First-principles data

Task: estimate the PBEsol + spin-orbit coupling result for Ir5Sn7 in I4mm.
Answer: Drude plasma energy 2.4 eV, root mean square electron velocity on the Fermi surface 0.29 ×10⁶ m/s, spin-summed density of states at the Fermi energy 0.52 per eV per atom, λ 0.52, transport EPC parameter 0.53 and λ_tr-weighted median phonon energy 12 meV

Task: estimate the DFT (r2SCAN) result for Pr₇Pt₃ in P6₃mc.
Answer: Drude plasma energy 1.8 eV, root mean square electron velocity on the Fermi surface 0.21 ×10⁶ m/s, spin-summed density of states at the Fermi energy 0.87 per eV per atom, λ 0.64, transport EPC parameter 0.64 and λ_tr-weighted median phonon energy 7.6 meV